ordered Ba1.5Sr1.5Ga2 [Amm2] by DFT-r2SCAN -> heat of formation -0.35 eV/atom
Au3La2MgSn4 [P-4m2] by DFT-r2SCAN -> CIELAB lightness L* 79, a* -1, CIE 1976 b* coordinate 1, C*ab 1
Pt5Zn4Al [P4/mmm] by DFT-r2SCAN -> width of the energy range where the principal components of Re ε differ in sign 0.00 eV, average interband ε₂ between 800 and 2500 nm 17
Ba2GaZn4 [P2_1/m] by DFT-r2SCAN -> width of the energy range where the principal components of Re ε differ in sign 0.00 eV, average interband ε₂ between 800 and 2500 nm 34
RbVO(PO4) [P212121] by r2SCAN+U -> main component Vzz of the EFG tensor at Rb -3.71 ×10²¹ V/m², (Vxx − Vyy)/Vzz at the Rb site 0.24, magnitude of CQ(Rb) 12.0 MHz, highest NQR transition frequency for Rb 6.04 MHz, main component Vzz of the EFG tensor at V 6.60 ×10²¹ V/m², (Vxx − Vyy)/Vzz at the V site 0.17
CuO7P2Zn [P-1] by r2SCAN+U -> volume 11.2 Å³/atom
caesium hexahydroperoxostannate [P-3] by r2SCAN+rVV10 -> shear modulus 14.6 GPa, elastic modulus 37.7 GPa, ν 0.29, density ρ 3.93 g/cm^3, hydrostatic bulk modulus 28.4 GPa, A^U 0.50
At2Ca2Cl5Cs3 [I4/mmm] by r2SCAN+rVV10 -> mn* parallel to the (001) plane 0.36 m₀, electron effective mass along c 0.48 m₀